Calculated properties

low-density a-InGaZnO4 (ρ = 5.53 g/cm³), O atom (bonded to 3 In; 3.77 Å from the defect) at an O vacancy (charge +2; the missing O was bonded to 2 Ga and 3 Zn; nearest metals Zn at 2.1 Å, Ga at 2.2 Å, Zn at 2.4 Å, Zn at 2.4 Å and Ga at 2.8 Å) / LAK on r2SCAN geometries (remark: such values missed their lab check; a learned potential made the glass; includes a lasting rearrangement of the glass) / C_Q (e²qQ/h) of ¹⁷O: 3.96 MHz
non-crystalline In–Ga–Zn oxide with [In]:[Ga]:[Zn] = 3:2:1, O atom (neighbours Ga at 1.95 Å (which has 4 O), Ga at 1.98 Å (4 O), Zn at 2.00 Å (4 O), In at 2.06 Å (4 O); 2.88 Å from the defect) at an O vacancy holding one H (charge +1; as H on metal; the missing O was bonded to 2 In, 1 Ga and 1 Zn; nearest metals Ga at 1.9 Å, Zn at 2.5 Å, In at 2.7 Å, In at 3.1 Å and In at 3.6 Å) / HSE06 on r2SCAN geometries (remark: such values missed their lab check; a learned potential made the glass) / C_Q (e²qQ/h) of ¹⁷O: 1.00 MHz / EFG tensor asymmetry: 0.51
non-crystalline In–Ga–Zn oxide with [In]:[Ga]:[Zn] = 1:2:1, O atom (bonded to 2 Ga and 1 Zn at 1.80 to 1.94 Å), undefected host, quenched structure no. 2 / HSE06 on r2SCAN geometries (remark: such values missed their lab check; a learned potential made the glass) / C_Q (e²qQ/h) of ¹⁷O: 5.17 MHz
non-crystalline In–Ga–Zn oxide with [In]:[Ga]:[Zn] = 4:2:3, O atom (bonded to 2 In and 2 Zn at 2.02 to 2.26 Å), undefected host, quenched structure no. 3 / LAK on r2SCAN geometries (remark: such values missed their lab check; a learned potential made the glass) / C_Q (e²qQ/h) of ¹⁷O: -1.25 MHz
a-InZnO (In:Zn = 1:1), O atom (bonded to 1 In and 3 Zn; 3.05 Å from the defect) at an O vacancy holding one H (charge +1; as H on metal; the missing O was bonded to 1 In and 3 Zn; nearest metals Zn at 1.7 Å, In at 2.2 Å, Zn at 2.4 Å, Zn at 2.5 Å and In at 3.3 Å) / HSE06 on r2SCAN geometries (remark: such values missed their lab check; a learned potential made the glass) / C_Q (e²qQ/h) of ¹⁷O: -2.42 MHz
non-crystalline In–Ga–Zn oxide with [In]:[Ga]:[Zn] = 2:1:1, O atom (bonded to 1 Ga and 2 Zn; 2.91 Å from the defect) at an O vacancy holding one H (charge +1; as H on metal; the missing O was bonded to 3 In and 1 Zn; nearest metals Zn at 1.9 Å, In at 2.1 Å, In at 2.5 Å, In at 2.6 Å and Zn at 3.5 Å) / HSE06 on r2SCAN geometries (remark: such values missed their lab check; a learned potential made the glass; the sign means little, as η is near 1) / C_Q (e²qQ/h) of ¹⁷O: -4.73 MHz
a-InZnO (In:Zn = 1:3), O atom (bonded to 1 In and 3 Zn; to 1 In and 4 Zn without the defect; 3.80 Å from the defect) at an O vacancy holding one H (charge -1; as H on metal; the missing O was bonded to 1 In and 3 Zn; nearest metals In at 1.4 Å, Zn at 1.8 Å, Zn at 2.1 Å, Zn at 2.7 Å and Zn at 3.3 Å) / r²SCAN (remark: such values missed their lab check; a learned potential made the glass; it may ionize in a larger cell; metals trap two of the electrons, and in HSE06 such forms are almost never as stable as charge +1) / C_Q (e²qQ/h) of ¹⁷O: 2.39 MHz / EFG tensor asymmetry: 0.83
amorphous In2O3, O atom (bonded to 3 In; to 4 In without the defect; 3.58 Å from the defect) at an O vacancy holding one H (charge -1; as H on metal; the missing O was bonded to 3 In; nearest metals In at 1.8 Å, In at 1.9 Å, In at 2.2 Å, In at 3.5 Å and In at 3.5 Å) / LAK on r2SCAN geometries (remark: such values missed their lab check; a learned potential made the glass; it may ionize in a larger cell; metals trap two of the electrons, and in HSE06 such forms are almost never as stable as charge +1) / C_Q (e²qQ/h) of ¹⁷O: 3.34 MHz
non-crystalline In–Ga–Zn oxide with [In]:[Ga]:[Zn] = 1:1:4, O atom (bonded to 3 In and 2 Zn; to 3 In and 1 Zn without the defect; 2.72 Å from the defect) at interstitial H (charge -1; as H on metal; nearest metals In at 1.8 Å, Ga at 2.4 Å, Zn at 2.6 Å, Zn at 2.7 Å and Ga at 3.3 Å) / r²SCAN (remark: such values missed their lab check; a learned potential made the glass; usually not the lowest form at this charge) / C_Q (e²qQ/h) of ¹⁷O: 1.75 MHz / EFG tensor asymmetry: 0.42
non-crystalline In–Ga–Zn oxide with [In]:[Ga]:[Zn] = 1:3:2, O atom (bonded to 1 Ga and 2 Zn at 1.83 to 1.96 Å), undefected host, quenched structure no. 2 / r2SCAN with semicore states (remark: such values missed their lab check; a learned potential made the glass) / C_Q (e²qQ/h) of ¹⁷O: 5.06 MHz
a-InGaO (In:Ga = 3:1), O atom (bonded to 4 In; 3.78 Å from the defect) at an O vacancy (charge +2; the missing O was bonded to 2 In and 1 Ga; nearest metals In at 2.1 Å, Ga at 2.4 Å, In at 2.8 Å, In at 3.1 Å and In at 3.5 Å) / r²SCAN (remark: such values missed their lab check; a learned potential made the glass; includes a lasting rearrangement of the glass) / C_Q (e²qQ/h) of ¹⁷O: -2.98 MHz / EFG tensor asymmetry: 0.72
amorphous In-Ga-Zn oxide (In:Ga:Zn = 5:1:3), O atom (bonded to 4 In at 2.16 to 2.23 Å), defect-free, quenched sample 2 / LAK on r2SCAN geometries (remark: such values missed their lab check; a learned potential made the glass) / C_Q (e²qQ/h) of ¹⁷O: 2.29 MHz
amorphous In-Ga-Zn oxide (In:Ga:Zn = 5:1:6), O atom (bonded to 1 In, 1 Ga and 2 Zn; 3.79 Å from the defect) at interstitial H (charge +1; as a hydroxyl; nearest metals Zn at 2.6 Å, Ga at 2.7 Å, Zn at 2.8 Å, Zn at 2.8 Å and In at 2.9 Å) / r²SCAN (remark: such values missed their lab check; a learned potential made the glass) / C_Q (e²qQ/h) of ¹⁷O: -1.87 MHz / EFG tensor asymmetry: 0.21